NaYBi6 in P4/mmm, -2% biaxial strain in the (001) plane; PET-OMAD-S (machine-learned potential); E_strained − E_unstrained: 2.707 meV atom⁻¹; average in-plane stress (σxx + σyy)/2 (tensile > 0): -0.746 GPa
monoclinic ordered WS0.75Se1.25 in Cm, #8, (100) biaxial strain, ε = -1.5%; CHGNet 0.3.0+D3(BJ) (machine-learned potential); E_strained − E_unstrained: 5.168 meV atom⁻¹; average in-plane stress (σxx + σyy)/2 (tensile > 0): -3.031 GPa
Zn3In2S6 in P3m1, +3.6% biaxial strain in the (0001) plane, other dimensions held; r2SCAN+D4; E_strained − E_unstrained: 26.12 meV atom⁻¹; average in-plane stress (σxx + σyy)/2 (tensile > 0): 5.054 GPa
zinc-blende CdS in F-43m, #216, (001) biaxial strain, ε = -3%; PET-OMat-S (machine-learned potential); E_strained − E_unstrained: 7.638 meV atom⁻¹; average in-plane stress (σxx + σyy)/2 (tensile > 0): -1.571 GPa
cubic HfNiGe in F-43m, #216, (001) biaxial strain, ε = +2%; MACE-MPA-0+D3(BJ) (machine-learned potential); E_strained − E_unstrained: 10.36 meV atom⁻¹; average in-plane stress (σxx + σyy)/2 (tensile > 0): 4.969 GPa
W2MoS4Se2, 2D form, under an in-plane biaxial strain of +1.5%; GGA-PBEsol; E_strained − E_unstrained: 6.422 meV atom⁻¹; mean in-plane 2D stress (positive = tensile): 2.414 N/m
wurtzite CdSe in P63mc, +3% uniaxial strain along [0001], other dimensions held; GGA-PBEsol; E_strained − E_unstrained: 6.049 meV atom⁻¹; σ (uniaxial, tension positive): 2.437 GPa
WSSe, 2D form, under an in-plane biaxial strain of -0.8%; r²SCAN; E_strained − E_unstrained: 2.220 meV atom⁻¹; mean in-plane 2D stress (positive = tensile): -1.419 N/m
orthorhombic Fe4Co3Pt in Cmmm, #65, under uniaxial strain of +2% in the [010] direction, other dimensions fixed; EAM (force field); E_strained − E_unstrained: 3.607 meV atom⁻¹; σ (uniaxial, tension positive): 4.951 GPa
monoclinic InGaO3 in C2/m, +4.5% biaxial strain in the (010) plane, other dimensions held; PET-OMat-S (machine-learned potential); E_strained − E_unstrained: 43.61 meV atom⁻¹; average in-plane stress (σxx + σyy)/2 (tensile > 0): 10.94 GPa
rhombohedral In5AlN6 in R3, #146, (0001) biaxial strain, ε = -2.4%; PET-OMAD-S (machine-learned potential); E_strained − E_unstrained: 14.71 meV atom⁻¹; average in-plane stress (σxx + σyy)/2 (tensile > 0): -6.847 GPa
monoclinic ordered In0.5Al1.5O3 in Cm, #8, (100) biaxial strain, ε = -0.75%; PET-OMat-S (machine-learned potential); E_strained − E_unstrained: 1.054 meV atom⁻¹; average in-plane stress (σxx + σyy)/2 (tensile > 0): -2.103 GPa
hexagonal ZnTe in P6_3mc, #186, (0001) biaxial strain, ε = +2%; PET-MAD-S 1.6+D3(BJ) (machine-learned potential); E_strained − E_unstrained: 6.828 meV atom⁻¹; average in-plane stress (σxx + σyy)/2 (tensile > 0): 1.933 GPa
ScAlO3 in R3c, -3.6% uniaxial strain along [0001], other dimensions held; SevenNet-l3i5+D3(BJ) (machine-learned potential); E_strained − E_unstrained: 10.07 meV atom⁻¹; σ (uniaxial, tension positive): -9.059 GPa
MgZn3O4 in Cm, +1.2% biaxial strain in the (100) plane; GGA-PBEsol; E_strained − E_unstrained: 2.100 meV atom⁻¹; average in-plane stress (σxx + σyy)/2 (tensile > 0): 2.366 GPa
monoclinic PdCrO2 in C2/m, #12, -1.5% [010] uniaxial strain; PET-OMat-S (machine-learned potential) (remark: doubtful: it relaxed to a cell whose proportions differ from the given one's by over 8%); E_strained − E_unstrained: 1.583 meV atom⁻¹; σ (uniaxial, tension positive): -2.889 GPa